α-cristobalite SiO2(101) surface with 4.9 single silanol groups per nm², band of the Si-O stretch of OH bonded to Si (one mode per cell) at the reacting site after the step O-H* + Hf(NEt2)4 → O-Hf(NEt2)3* + HNEt2, 1.6 nm² cell
functional: r2SCAN+rVV10
remark: not checked against measurements; the product may have lower forms
integrated IR absorption intensity per cell, polarised along the surface normal: 58 km/mol